## NaTmSe2O8 (P-1)
r2SCAN results
elastic constant C24: -5.5 GPa
elastic constant C25: 1.3 GPa
elastic constant C26: 10.4 GPa
elastic constant C34: 2.9 GPa
elastic constant C35: 2.7 GPa
elastic constant C36: 11.5 GPa

## Mg3ZrTi2N6 (C2/m)
r2SCAN results
electron effective mass m*: 0.47 m0

## Ag2Pt5Ni (I4/mmm)
r2SCAN results
ε2 at 3 eV excluding the intraband (Drude) term: 11
ε2 at 5 eV excluding the intraband (Drude) term: 4.7

## In2MgCa (P4/mmm)
r2SCAN results
cell volume per atom: 25.2 Å³ per atom

## Cu2AsSe4 (P-42m)
r2SCAN results
C_abs/V of a small sphere in water (400–700 nm): 14 μm²/μm³
C_abs/V of a small sphere in water (700–1350 nm): 13 μm²/μm³

## Rh2Ni5Cr2 (P-1)
r2SCAN results
Cr 3d orbital occupancy per atom: 5.0
occupied Cr 3d band center relative to the Fermi level: -2.25 eV
Ni 3d orbital occupancy per atom: 8.8
occupied Ni 3d band center relative to the Fermi level: -2.13 eV
Rh 4d orbital occupancy per atom: 8.3
occupied Rh 4d band center relative to the Fermi level: -3.19 eV

## TcO3Cl (P2_1/c)
r2SCAN+rVV10 shifted to the HSE06 gap results
optical absorption edge at 1 μm⁻¹ (direct transitions only): 4.42 eV
calculated optical absorption onset relative to Eg: 0.06 eV
optical absorption edge at 10 μm⁻¹ (direct transitions only): 4.49 eV
linear absorption coefficient (direct transitions, 589 nm): 0.00 per μm
theoretical maximum power conversion efficiency of a 0.5 μm thick solar cell from direct absorption: 0.0 %

## V2WRu (Fm-3m)
r2SCAN results
shortest V–Ru bond length: 2.62 Å
shortest V–W bond length: 2.62 Å

## Pd8Ge2Bi (C2/m)
r2SCAN results
Bi 6s orbital occupancy per atom: 1.7
occupied Bi 6s band center relative to the Fermi level: -11.44 eV
Bi 6p orbital occupancy per atom: 3.1
occupied Bi 6p band center relative to the Fermi level: -3.88 eV

## InNaGeS4 (Cmcm)
r2SCAN+rVV10 results
average atomic basin volume of sodium from Bader analysis: 9.1 Å³
average atomic basin volume of indium from Bader analysis: 19.0 Å³
average atomic basin volume of germanium from Bader analysis: 12.8 Å³
average atomic basin volume of sulfur from Bader analysis: 31.4 Å³

## Mo2AlB2 (P4/mbm)
r2SCAN results
elastic constant C11: 467 GPa
elastic constant C12: 187 GPa
elastic constant C13: 174 GPa
elastic constant C33: 493 GPa
elastic constant C44: 208 GPa
elastic constant C66: 131 GPa

## Sn2Mg2Y (P4/mmm)
r2SCAN results
plasma frequency: 4.72 eV
root-mean-square Fermi velocity: 7.89 ×10⁵ m/s
ρ0 × λ: 18.9 ×10⁻¹⁶ Ω m²
smallest intraband plasma frequency: 3.91 eV
max. plasma freq.: 6.02 eV
ρ × λ (best axis): 13.2 ×10⁻¹⁶ Ω m²